Computed values

* CdSnP2 (P3m1, No. 156), +1% [11-20] uniaxial strain: PBE+D3(BJ) density of states within about 0.2 eV of the Fermi level 0.140 states/eV per atom
* InAlN2 (P3m1), P3m1 order with 50% unlike pairs: PET-OMat-S (machine-learned potential) volume 13.2 Å³ per atom
* Zr2N2ClBr (Pmm2): LDA calculated band gap 1.75 eV
* ZrRuN2 (R-3m, No. 166): WC volume 10.4 Å³ per atom
* Ag2InSn (P3m1), -1% biaxial strain in the (0001) plane: r²SCAN (remark: doubtful) density of states within about 0.2 eV of the Fermi level 0.294 states/eV per atom
* EuSrNF (R3m, No. 160): GGA-PBEsol mean Fermi velocity 1.118 10⁵ m/s, largest spin moment on one atom 6.536 μB
* In3AlN4 (P3m1): GGA-PBEsol shear modulus (Hill average) 61.47 GPa, Young's modulus (Hill average) 162.1 GPa, elastic constant C11 230.8 GPa, elastic constant C12 107.6 GPa, elastic constant C13 96.94 GPa
* WSTe (P3m1): rVV10 calculated band gap 0.00 eV